Calculated properties

Crystal & Case & Theory & Remark & Bond dissociation enthalpy (BDE) at 298 K [kJ/mol] & Reaction entropy at 298 K and 1 bar [J/(mol K)] \\
\hline
gas-phase reaction GeMe3(dmp) → GeMe3 + dmp & dmp: 3-dimethylaminopropyl & PBE0-D3(BJ) & not checked against measurements & 312.3 & 203 \\
gas-phase reaction Ti(NMe2)3(Me-amd) → Ti(NMe2)2(Me-amd) + NMe2 & Me-amd: N,N'-dimethylacetamidinato & PBE0-D3(BJ) & not checked against measurements & 252.6 & 208 \\